## Co3Fe2Ge (P-3m1), (01-11) face
r2SCAN meta-GGA results
specific surface energy: 2.39 J/m^2

## Co3NiU4 (R3m)
r2SCAN meta-GGA results
atomic volume: 15.0 Å³ per atom

## ScTi4P5 (R-3m)
r2SCAN+rVV10 results
density: 4.07 g/cm^3
decomposition energy ΔEd (compound minus competing phases): 25 meV atom⁻¹
cohesive energy: 5.54 eV atom⁻¹
DOS at EF: 0.49 per eV per atom

## Co2LiMoN4 (I-42m)
r2SCAN meta-GGA results
largest local moment: 1.96 μB
saturation magnetic polarisation Js: 0.00 T
absolute spin polarisation at the Fermi level: 0.00 %
FM stabilisation energy against the most favourable competing order: -249 meV per magnetic atom

## NaYSn (P4/nmm)
r2SCAN meta-GGA results
B0: 43 GPa

## GeH6N2S3Zn (R3), (12-32) face
r2SCAN meta-GGA results
remark: perhaps lowered by a distortion
specific surface energy: 0.24 J/m^2

## CCuGe (P3)
r2SCAN meta-GGA results
formation energy from the elements: 0.12 eV atom⁻¹

## HfZn3 (Fm-3m)
r2SCAN meta-GGA results
atomic volume: 15.7 Å³ per atom

## MoO8V2 (C2/m)
HSE06 hybrid DFT results
calculated min. direct gap: 1.84 eV

## Ge5Mn3Ni24 (Pm-3m)
r2SCAN meta-GGA results
atomic volume: 11.1 Å³ per atom

## Ag3NbNiO5 (P-1)
r2SCAN+U results
formation energy from the elements: -1.36 eV atom⁻¹

## GeSc2Y (P21/m)
r2SCAN meta-GGA results
remark: the magnetic order is undecided
total magnetic moment per atom: 0.00 μB per atom